Calculated properties

Within r2SCAN+rVV10, an antiparallel bilayer of PtS2 on GaS with its upper layer shifted 5/6 of the cell's long diagonal from AbbA AcB stacking (sites lettered from the bottom, anions in capitals, strained to a common lattice, AbbA BaC is at 1/3) (remark: not checked against measurements) is found to have a ΔE_stack w.r.t. AbbA BaC of 45.96 meV per unit cell, a perpendicular distance between facing atomic planes of neighbouring layers of 3.483 Å and an electrostatic potential jump from the vacuum below to the vacuum above of -88.9 mV.